Calculated properties

At the HISS level, chlorine substituting for oxygen in amorphous InGaZnO4 generated with a cooling rate of 270 K/ps (at an O site originally bonded to Ga at 1.84 Å, Zn at 2.05 Å, In at 2.14 Å, Zn at 2.18 Å) (remark: a learned potential made the glass; not checked against measurements; one site in one model) shows a charge-state transition level (+/-) under the CBM of -0.10 eV.

According to RPBE ΔSCF on r²SCAN+rVV10 geometries, a C atom (in C6H18N3Sn; bonded to 3 H and N; C-N 1.47 Å; one of 5 alike) of reacted Sn(NMe2)4 (split into C6H18N3Sn (on Ru) and C2H6N (on Ru)) on Ru(0001), with a quarter layer of O in hcp hollows (2×2) (coverage 0.99 per nm²) (remark: not checked against measurements; other products may be lower) has a vacuum-referenced C 1s binding-energy shift (using the adsorbate-free surface work function) relative to C bonded to 3 H and N in gaseous Sn(NMe2)4 of -0.95 eV.

According to HSE, t-Hf0.5Zr0.5O2:Sr (P42/nmc) with 6.25% Sr on the cation sublattice and 3.12% charge-compensating V_O on the O sublattice (stress-free, one quasi-random Hf15Zr15Sr2O62 cell) (remark: not checked against measurements; the tetragonal cell is distorted, and is tetragonal only on average) has a theoretical bandgap energy (counting any defect levels) of 5.62 eV.

At the LC-ωPBE-D3(BJ)/SMD//B3LYP-D4 level, the aqueous cleavage of the Ge-S bond of Ge(OH)3-SGeH3 (a cluster model of sulfur-passivated germanium) by OH⁻ (3 further explicit waters, etchant at 1 mol/L, associative path) (remark: this method missed its lab check) shows a free energy of activation ΔG_act (25 °C, max. rise from reactants or any prior minimum) of 46.6 kJ/mol and a common logarithm of the transition-state theory (TST) rate per bond per second in 1 molar etchant at 25 °C of 4.6.

At the r²SCAN level, an In atom (bonded to 5 O; to 6 O without the defect; 3.33 Å from the defect) at interstitial H (charge -1; as a hydroxyl; nearest metals Zn at 2.5 Å, Ga at 2.5 Å, In at 2.7 Å, In at 2.8 Å and Ga at 3.0 Å) in amorphous indium gallium zinc oxide with an atomic ratio of In:Ga:Zn = 3:2:1 (remark: not checked against measurements; a learned potential made the glass; metals trap two of the electrons, and in HSE06 such forms are almost never as stable as charge +1; without the cell's charged background, about 0.2 eV higher per unit of positive charge; with the core hole its sign may differ) shows an In 1s binding energy shift in the initial-state approximation, relative to the In mean in the pristine film of 0.03 eV and a defect-induced initial-state shift in the In 1s binding energy of the same atom of 0.47 eV.

According to r²SCAN, an O atom (bonded to 3 Ga; 2.79 Å from the defect) at interstitial H (charge -1; as H on metal; nearest metals Ga at 1.6 Å, Ga at 2.6 Å, Ga at 3.1 Å, Ga at 3.2 Å and Ga at 3.3 Å) in amorphous In-Ga oxide (In:Ga = 1:5) (remark: not checked against measurements; a learned potential made the glass; usually not the lowest form at this charge; without the cell's charged background, about 0.2 eV higher per unit of positive charge; with the core hole its sign may differ) has an O 1s binding energy shift in the initial-state approximation, relative to the O mean in the pristine film of -0.07 eV and a defect-induced initial-state shift in the O 1s binding energy of the same atom of -0.21 eV.

At the binary-encounter-Bethe (BEB) theory on Hartree-Fock orbitals with an ωB97M-V threshold level, gaseous CuCp(CNMe) (name: (cyclopentadienyl)(methyl isocyanide)copper) (remark: not checked against measurements; Hartree-Fock's electronic state may differ from DFT's) shows a total electron-impact ionization cross section Q_ion(50 eV) of 17.9 Å², a total electron-impact ionization cross section Q_ion(70 eV) of 19.3 Å², a total electron-impact ionization cross section Q_ion(100 eV) of 19.4 Å², a total electron-impact ionization cross section Q_ion(200 eV) of 16.3 Å², a total electron-impact ionization cross section Q_ion(500 eV) of 10.2 Å² and a total electron-impact ionization cross section Q_ion(1000 eV) of 6.41 Å².

According to HSE06-D3(BJ)//r²SCAN+rVV10, the reaction O-H* + MoCl5 → O-MoCl4* + HCl at a full inhibitor layer of butanoic acid (bound by nPrCOOH + OH* → C4H7O2* + H2O; 3.4 per nm²), less one molecule per cell, on amorphous SiO2 with 4.1 OH per nm² (1.45 nm² cell) (remark: not checked against measurements; one patch of a glass that a learned potential made; the separated products may be too high; the slab has a lower form) has an overall reaction energy, separated reactants to separated products of -0.74 eV.

At the HSE06 ΔSCF on r²SCAN geometries level, a Zn atom (neighbours O at 1.90, 1.95, 2.03 and 2.13 Å; nearest metal Zn at 2.71 Å; 2.55 Å from the defect) at interstitial H (charge +1; as a hydroxyl; nearest metals Zn at 2.5 Å, Zn at 2.5 Å, Zn at 2.6 Å, Zn at 2.6 Å and Zn at 2.6 Å) in a-In-Zn-O (cation ratio In:Zn = 1:3) (remark: not checked against measurements; a learned potential made the glass; includes a lasting rearrangement of the glass; without the cell's charged background, about 0.2 eV higher per unit of positive charge) shows a XPS chemical shift ΔEb of the Zn 2p level relative to its mean in the defect-free film of 0.47 eV.

According to HSE06 on r²SCAN geometries, Si3Ge (P-4m2) with As on 3.12% of the Ge sites (3.8×10²⁰ cm⁻³) (ordered alloy, periodic array of neutral dopants, at the undoped r2SCAN lattice, no spin-orbit coupling) (remark: this method missed its lab check) has a theoretical ΔEg (undoped host, same electron density, jellium background) of -0.017 eV.

According to PBE0-D3(BJ)/SMD//B3LYP-D4, the aqueous cleavage of the B-N bond of B(NH2)(OH)-NHB(NH2)2 (a cluster model of boron nitride) by OH⁻ (3 further explicit waters, etchant at 1 mol/L, associative path) (remark: this method missed its lab check) has a Gibbs energy change ΔG for forming the prereaction complex from the separated reactants at 25 °C of 21.3 kJ/mol, an activation free energy from the separated reactants to the first transition state (B–O bond formation) at 25 °C of 85.0 kJ/mol, a Gibbs energy change from the separated reactants to the first intermediate (adduct) at 25 °C of 43.6 kJ/mol, a relative free energy of the second transition structure (H transfer) at 25 °C, with the sum of the isolated reactants set to zero of 58.4 kJ/mol, a G(INT2, adduct) − G(separated reactants) at 25 °C of 50.4 kJ/mol and a Gibbs free energy of TS3 (B-N bond cleavage) relative to the separated reactants at 25 °C of 55.2 kJ/mol.

According to r²SCAN, F on O's site next to F on O's site in monoclinic HfO2 in P21/c (charge -2, on the O site with 3 Hf at 2.04 to 2.14 Å) (remark: such values missed their lab check, which had only other elements; the frozen core may make Hf's shifts 10 to 20% too large) has a Hf 4f initial-state CLS (binding-energy scale, perfect-crystal reference) of one atom at a distance of 5.1 Å from the defect centre of -0.81 eV.

According to PBEsol + dilute-defect thermodynamics, Al2Y in Fd-3m (0.2 at.% excess Y) (remark: the same calculation in r2SCAN missed its lab check on diffusion in compounds; a lower path may exist) has an apparent activation energy for interstitial-mediated diffusion at 300 °C, Y interstitial, formation plus migration of 4.82 eV.

At the TASK level, D022 VNi3 (remark: not checked against measurements) shows a product of bulk resistivity and electron mean free path for current along a, with constant mean free path of 12.2 ×10⁻¹⁶ Ω m², a ρ₀λ product along c (constant mean free path approximation) of 11.6 ×10⁻¹⁶ Ω m² and a product of bulk resistivity and electron mean free path, averaged over current directions, with constant mean free path of 12.0 ×10⁻¹⁶ Ω m².

At the HSE level, wurtzite-type AlN with chromium substituted on 25% of the cation sites (stress-free, one quasi-random Al36Cr12N48 cell, single domain) (remark: the same calculation in r2SCAN+rVV10 missed its lab check; uncertain, as one strain is very soft) shows a d33 piezoelectric coefficient of 16.0 pm/V, a d31 piezoelectric coefficient of -5.8 pm/V and a d15 piezoelectric coefficient of -0.2 pm/V.

According to r²SCAN+rVV10, a tetragonal P4mm BaTiO3(001) ferroelectric capacitor with Ir(001) electrodes under short-circuit boundary conditions (17 cation planes thick, ending in TiO2, fcc Ir strained to fit the film, abrupt single-domain model, planes counted from the interface that the polarization points away from) (remark: not checked against measurements) has an out-of-plane polar displacement of cations relative to anions in cation layer 13 of 0.09 angstrom, an out-of-plane polar displacement of cations relative to anions in cation layer 14 of 0.06 angstrom, an out-of-plane polar displacement of cations relative to anions in cation layer 15 of 0.07 angstrom, an out-of-plane polar displacement of cations relative to anions in cation layer 16 of 0.03 angstrom and an out-of-plane polar displacement of cations relative to anions in cation layer 17 of 0.10 angstrom.